First-principles data

Formula; Space group; Case; Functional; Remark; Result
cubic C; #227; PKA on the C sublattice, single 56.3 eV recoil along [-1 -0.48 0.9] in a 184-atom cell at 0 K, 4-fold C coordination, launched 16° from the vector to a bonded neighbour, initial line of flight passing 0.4 Å from the C atom 1.5 Å ahead; r²SCAN molecular dynamics; -; PE at 270.8 fs, referenced to the perfect lattice 24.12 eV
cubic RhAl; #221; interstitial C diffusion; r²SCAN+rVV10 on rescaled r²SCAN geometries; not checked against measurements; "classical energy barrier to three-dimensional migration (no ZPE) 0.45 eV; 3D diffusion barrier with r2SCAN zero-point correction 0.41 eV"
pristine Mo(110); -; N atom (bonded to H, C and N, and to Mo of the surface) of intact adsorbed benzotriazole, coverage 0.89 × 10¹⁴ cm⁻²; RPBE ΔSCF on r²SCAN+rVV10 geometries; its lab check passed, but had no case like this; binding energy of the N 1s photoemission line (zero at the Fermi level, calibrated using one measured line) 400.54 eV
PH3 adsorbed on Si(100)-(2×1), with one H on each dimer atom; -; coverage 0.85 per nm², intact; r²SCAN+rVV10; -; "net atoms-in-molecules (Bader) charge on the adsorbate 0.01 e; vacuum level shift ΔE_vac due to adsorption -0.14 eV"
water attack facilitated by H3PO4(aq) on the SiN_x model cluster Si(NH2)3-NH2 with rupture of the Si–N bond; -; explicit solvation by 3 further H2O, 1 mol dm⁻³ etchant, by an associative mechanism; ωB97M-V/SMD//B3LYP-D4; "this method missed its lab check; the change with temperature is unreliable; ωB97M-V's Si-N barriers are far below those from measured etch rates"; "effective activation Gibbs energy at 80 °C (maximum rise above the lowest preceding minimum, reactants included) 40.3 kJ/mol; effective activation Gibbs energy at 160 °C (maximum rise above the lowest preceding minimum, reactants included) 44.4 kJ/mol"
gaseous SiH3Me; -; name: methylsilane; ωB97M-V//ωB97X-D3(BJ); -; cation energy change on optimisation from the neutral molecule's geometry -1.16 eV
the reaction CH3C(O)NCH* → CH3C(O)NC* + H* on Ru(0001); -; -; harmonic transition-state theory on optB88-vdW//rev-vdW-DF2; the same calculation in rev-vdW-DF2 missed its lab check on barriers; "200 °C forward rate constant, log10(k/s⁻¹) 8.9; 300 °C forward rate constant, log10(k/s⁻¹) 9.8; 400 °C forward rate constant, log10(k/s⁻¹) 10.4; log10 of the reverse rate constant in s⁻¹ at 300 °C, per site at unit coverages 6.2"
Y,Ge-codoped t-Hf0.5Zr0.5O2 (P42/nmc) with 12.5% Y and 6.25% Ge on the cation sublattice and 3.12% of O sites vacant for charge compensation; -; relaxed lattice parameters and positions (zero stress), one Hf13Zr13Y4Ge2O62 SQS, no configurational averaging; r²SCAN+rVV10; the tetragonal cell is distorted, and is tetragonal only on average; "volumetric mass density 7.747 g/cm3; effective frequency of the polar lattice vibrations 236 cm^-1"
Al at the Σ17 (410)[001] symmetric tilt grain boundary in fcc Cu; -; substituting on the most open Cu site, one solute atom per 0.79 nm²; r2SCAN; this method missed its lab check; solute segregation energy, referenced to a substitutional site in bulk Cu (negative values favour segregation) -0.16 eV
orthorhombic Pca2₁ ZrO2 with Ge on 12.5% of cation sites, the dopants ordered in consecutive neighbouring cation planes perpendicular to the polar phase's a axis; -; mechanically free, Zr28Ge4O64 cell, homogeneous polarization reversal along the pathway through the tetragonal polymorph; r2SCAN; "the same calculation in r2SCAN+rVV10 missed its lab check; real films switch at far lower fields"; "intrinsic coercive field for forward switching, from the steepest slope of the energy path 29.4 MV/cm; backward intrinsic coercive field (maximum-slope estimate from the switching path) 15.9 MV/cm"
gallium-doped wurtzite Al0.67Sc0.33N (33.3% of cation sites); -; relaxed lattice parameters and positions (zero stress), one Sc16Al16Ga16N48 SQS, no configurational averaging; HSE06; the same calculation in r2SCAN+rVV10 missed its lab check; k_t² 14.0 %
the gas-phase dissociative electron attachment e⁻ + WClBr3 → WBr3 + Cl⁻; -; -; r²SCAN-D4//ωB97X-D3(BJ); not checked against measurements; thermodynamic threshold (T = 0 K) 0.51 eV
bare (001) face of TiSi2 in the C54 structure (Strukturbericht notation); -; "reaction Hf(NMe2)4 → Hf(NMe2)3* + NMe2* (Hf(NMe2)4 = tetrakis(dimethylamido)hafnium) at a full inhibitor layer of butylphosphonic acid (bound by BuPO3H2 → PC4H10O3* + H*; 3.8 per nm²), 1.57 nm² supercell"; optB88-vdW//r²SCAN+rVV10; "not checked against measurements; other bonds change too; the slab has a lower form"; ΔE, separated reactants → adsorbed products -1.52 eV
an intermediate of the gas-phase ligand exchange WF6 + AlH(CH3)2 → WHF5 + Al(CH3)2F; -; singlet, with both the old and the new bonds; ωB97X-D3(BJ); -; "entropy relative to the separated reactants at 298 K and 1 bar -158.2 J/(mol K); d(W–Al) of the additional bond between the reactants 3.03 angstrom; Mayer bond order for the additional inter-reactant W-Al bond 0.13; Hirshfeld fragment charge (first reactant) -0.13 e"
bare W(110) surface; -; "reaction Hf(NMe2)4 → Hf(NMe2)3* + NMe2* (Hf(NMe2)4 = tetrakis(dimethylamido)hafnium) at a full inhibitor layer of benzotriazole (bound by benzotriazole → C6H5N3*; 2.0 per nm²), 1.48 nm² supercell"; optB88-vdW//r²SCAN+rVV10; not checked against measurements; "transition-state level, with the zero of energy at the separated reactants 0.76 eV; reaction barrier from the adsorbed state 2.02 eV; TS energy on the inhibited surface relative to that on the uninhibited surface, each at its best site 3.73 eV; ΔE, separated reactants → adsorbed products -1.34 eV"
zinc blende Al0.75Sc0.25N with O on 6.25% of the anion sites and compensating vacancies on 2.08% of the cation sites; -; stress-free, one quasi-random Al35Sc12N45O3 cell; r2SCAN; not checked against measurements; lattice constant a 4.494 angstrom